Br diffusion along the Σ11 [1-10] symmetric tilt boundary with a (113) boundary plane in fcc Rh by DFT-PBEsol (remark: the same calculation in r2SCAN missed its lab check) => activation energy for diffusion along [1-10] (including any defect formation energy) 2.46 eV, activation energy for diffusion along [33-2] (including any defect formation energy) 3.26 eV, activation energy difference relative to bulk diffusion, along the easiest direction -0.86 eV, lowest grain-boundary diffusion activation energy relative to bulk, including the segregation energy -1.58 eV
amorphous In-Ga-O with In:Ga = 3:1, O atom (neighbours Ga at 1.87 Å (which has 4 O), Ga at 1.92 Å (4 O), In at 2.33 Å (6 O), In at 2.34 Å (5 O); 2.58 Å from the defect) at an O vacancy (charge +2; the missing O was bonded to 2 In and 2 Ga; nearest metals Ga at 2.2 Å, Ga at 2.3 Å, In at 2.3 Å, In at 2.4 Å and Ga at 3.6 Å) by LAK ΔSCF on r2SCAN geometries (remark: not checked against measurements; a learned potential made the glass; without the cell's charged background, about 0.2 eV higher per unit of positive charge) => E_B(O 1s) − ⟨E_B(O 1s, defect-free film)⟩ 0.93 eV
the reaction Hf(NH)Cl* + H* → Hf(NH)* + HCl* on Hf/N-terminated HfN(100) by harmonic transition-state theory on RPBE//rev-vdW-DF2 (remark: freeing the products takes more than this barrier; the path's real top is probably higher; only an estimate, as no saddle converged; a reactant or product has no intact minimum) => common logarithm of the rate constant of the forward reaction in s⁻¹ per site, at 200 °C and unit coverages -17.8, common logarithm of the rate constant of the forward reaction in s⁻¹ per site, at 300 °C and unit coverages -12.2, common logarithm of the rate constant of the forward reaction in s⁻¹ per site, at 400 °C and unit coverages -8.2
InSb (F-43m) with Sn on 6.25% of the In sites (9.0×10²⁰ cm⁻³), periodic array of neutral dopants, at the undoped r2SCAN+rVV10 lattice, no spin-orbit coupling by TASK on r2SCAN geometries (remark: the same calculation in HSE06 missed its lab check; the sampled k-points may miss some valleys) => ε_F − ε_v 1.294 eV, optical band gap widening 0.988 eV